Task: estimate the rMS-RPBEl result for Al2NP (space group Pmn2_1, orthorhombic).
Answer: me* 0.26 m_0

Q: What does SevenNet-l3i5 (machine-learned potential) give for MoPd3Se8 (space group R-3)?
A: The compression modulus is 87 GPa.

Q: What does EAM (force field) give for TiFe2Co2Au (space group Imm2, orthorhombic)?
A: The average volume per atom is 13.2 Å³ per atom.

Experimentally, unstrained As2Se1.5Te1.5 (alloy, amorphous) has an optical gap of 0.94 eV (optical absorption edge).
Q: What does rVV10 give for ordered As2Se1.5Te1.5 (space group Cm, monoclinic) (-3% biaxial strain in the (100) plane, other dimensions held)?
A: The calculated band gap is 0.24 eV.

Q: What does SOGGA give for NiZn8 (space group I4/mmm, tetragonal) (on the lattice of NiAg8)?
A: The calculated band gap is 0.00 eV.

Q: What does vdW-DF-cx give for hcp In (space group P63/mmc)?
A: The (ρλ)_ab is 8.438 10⁻¹⁶ Ω m² and the bulk resistivity × MFP, c direction is 6.805 10⁻¹⁶ Ω m².

Task: estimate the HSE12 result for RuW3CN3 (space group P-6m2) (on the lattice of NbW3CN3).
Answer: average DOS within approximately ±0.2 eV of the Fermi level 0.414 states/eV per atom

Q: What does optB88-vdW give for Hg2Zn4TeSSe4 (space group C2, monoclinic) (remark: doubtful: the gap is so narrow that the bands may be inverted)?
A: The mh* (harmonic average over directions) is 0.078 m_0.

Task: estimate the r2SCAN meta-GGA result for GaAlBAs3 (space group P3m1, trigonal) (at 7.5 GPa).
Answer: ΔV/V -7.271 %

Q: What does SevenNet-0 (machine-learned potential) give for KHCl2 (space group R-3m) (remark: without LO-TO splitting)?
A: The highest-frequency Γ mode without LO–TO splitting is 714 1/cm.

Q: What does HSE06 hybrid DFT give for CsNaLi2Sn2S4 (space group Cm, monoclinic) (remark: doubtful: it includes the strain energy of another functional's geometry)?
A: The enthalpy of formation is -0.95 eV atom⁻¹.

Q: What does DFT (PBEsol) give for YRuCoB2 (space group I-4m2, tetragonal)?
A: The calculated band gap is 0.00 eV.

Task: estimate the r2SCAN+rVV10 result for Ba3NiO4 (space group R-3c, rhombohedral) (+1.2% uniaxial strain along [11-20]).
Answer: maximum spin magnetic moment on a single atom 1.375 Bohr magnetons

Q: What does rVV10 give for HfSnS2Se2 (space group Pm, monoclinic)?
A: The compression modulus is 31 GPa.

Task: estimate the r2SCAN meta-GGA result for Os4Si3Ge (space group R3) (on the lattice of V4Si3Ge) (remark: without LO-TO splitting).
Answer: highest-frequency Γ mode without LO–TO splitting 483 1/cm

Q: What does DD-RSH-CAM give for Na4KI5 (space group Immm)?
A: The calculated band gap is 5.99 eV.